{"compound": "trigonal GeSn", "space_group": "P-3m1, No. 164", "system": "biaxial ε∥ = -0.8%, (0001) plane", "method": "GFN1-xTB (tight binding)", "E(ε) − E(0) [meV/atom]": 0.763, "average in-plane stress (tensile positive) [GPa]": -0.621}
{"compound": "B1 InN", "system": "+2.25% [110]/[001] shear strain", "method": "DFT (r2SCAN)", "E(ε) − E(0) [meV/atom]": 2.692, "shear stress σs [GPa]": 3.039}
{"compound": "Ga5Al2SbAs6", "space_group": "R3m", "system": "+2% uniaxial strain along [11-20]", "method": "DFT (PBEsol)", "E(ε) − E(0) [meV/atom]": 2.717, "uniaxial tensile stress (negative in compression) [GPa]": 1.895}
{"compound": "rhombohedral S2Te", "space_group": "R-3m, No. 166", "system": "biaxial ε∥ = -1%, (0001) plane", "method": "rVV10", "E(ε) − E(0) [meV/atom]": 1.627, "average in-plane stress (tensile positive) [GPa]": -1.029}
{"compound": "zinc-blende AlP", "space_group": "F-43m, No. 216", "system": "biaxial ε∥ = -3%, (111) plane", "method": "WC", "E(ε) − E(0) [meV/atom]": 22.50, "average in-plane stress (tensile positive) [GPa]": -6.023}
{"compound": "orthorhombic CoN2Ti4Zn", "space_group": "Amm2, No. 38", "system": "biaxial ε∥ = +1.2%, (010) plane", "method": "PET-OMat-S (machine-learned potential)", "E(ε) − E(0) [meV/atom]": 3.594, "average in-plane stress (tensile positive) [GPa]": 3.965}
{"compound": "monoclinic Bi2Se3", "space_group": "P21/m, No. 11", "system": "biaxial ε∥ = -4.5%, (100) plane", "method": "DFT (r2SCAN)", "E(ε) − E(0) [meV/atom]": 26.31, "average in-plane stress (tensile positive) [GPa]": -2.843}
{"compound": "trigonal F6KRhSr", "space_group": "P312, No. 149", "system": "(11-20) biaxial strain, ε∥ = +1.5%, ε⊥ = 0", "method": "DFT (PBEsol)", "E(ε) − E(0) [meV/atom]": 2.553, "average in-plane stress (tensile positive) [GPa]": 1.613}
{"compound": "CuAu-ordered CuInS2", "space_group": "P-4m2", "system": "+0.5% biaxial strain in the (001) plane", "method": "DFT-LDA", "E(ε) − E(0) [meV/atom]": 0.274, "average in-plane stress (tensile positive) [GPa]": 0.425}
{"compound": "r-BN", "system": "biaxial ε∥ = -1%, (0001) plane", "method": "GFN1-xTB (tight binding)", "E(ε) − E(0) [meV/atom]": 6.415, "average in-plane stress (tensile positive) [GPa]": -11.35}
{"compound": "LiC2O2", "space_group": "C2/m", "system": "-1% biaxial strain in the (010) plane", "method": "mBEEF", "E(ε) − E(0) [meV/atom]": 0.990, "average in-plane stress (tensile positive) [GPa]": -1.058}
{"compound": "monoclinic GaIn2N4Sc", "space_group": "Cm, No. 8", "system": "biaxial ε∥ = -2%, (100) plane", "method": "MACE-MPA-0 (machine-learned potential)", "E(ε) − E(0) [meV/atom]": 11.71, "average in-plane stress (tensile positive) [GPa]": -8.243}
{"compound": "monoclinic BGa2InSb4", "space_group": "Pm, No. 6", "system": "biaxial ε∥ = +3%, (001) plane", "method": "MACE-MPA-0 (machine-learned potential)", "E(ε) − E(0) [meV/atom]": 13.66, "average in-plane stress (tensile positive) [GPa]": 2.514}
{"compound": "monoclinic O2Sc", "space_group": "C2/m, No. 12", "system": "ε_[100] = +1.5%, uniaxial", "method": "DFT (PBEsol)", "E(ε) − E(0) [meV/atom]": 1.779, "uniaxial tensile stress (negative in compression) [GPa]": 3.696}
{"compound": "rhombohedral Al4C3", "space_group": "R-3m", "system": "-0.75% biaxial strain in the (11-20) plane", "method": "DFT (PBEsol)", "E(ε) − E(0) [meV/atom]": 1.556, "average in-plane stress (tensile positive) [GPa]": -2.743}
{"compound": "trigonal CdS3TeZn3", "space_group": "P3m1, No. 156", "system": "ε_[1-100] = +0.75%, uniaxial", "method": "Stillinger-Weber (force field)", "E(ε) − E(0) [meV/atom]": 0.476, "uniaxial tensile stress (negative in compression) [GPa]": 0.871}